Calculated properties

clean SrO-terminated (001) surface of tetragonal SrTiO3, etch step *OH + *OH → *O + H2O(g) (H2O forming from OH and a neighbouring OH; once the site has reacted with 2 HF), lateral cell area of 1.21 nm²
functional: transition-state theory on RPBE//r2SCAN+rVV10
remark: not checked against measurements; the initial surface may have a lower form; the products lie above the transition state
log10 of the rate constant of the barrier-crossing step at 25 °C, with k in s⁻¹: 0.8
log10 of the rate constant of the barrier-crossing step at 250 °C, with k in s⁻¹: 6.6
log10 of the rate constant of the barrier-crossing step at 600 °C, with k in s⁻¹: 9.8